Relaxed structures from a DFT study of the gas-phase ligand exchange MoH(O)2F + SiH4 → MoH2(O)2 + SiH3F

They can include metastable forms and fragments. Learned potentials proposed many of the starting structures.

The products' complex (1 F, 5 H, 1 Mo, 2 O and 1 Si atoms, singlet), relaxed in ωB97X-D3(BJ):
10
pbc="F F F"
Mo 1.372 -0.701 -0.704
F -0.254 1.033 -0.275
H 1.81 0.693 -1.595
O 2.089 -0.599 0.795
O 2.124 -1.896 -1.588
Si -1.501 0.759 0.765
H -2.517 -0.012 0.022
H -1.989 2.103 1.136
H -0.952 0.022 1.918
H -0.184 -1.402 -0.474
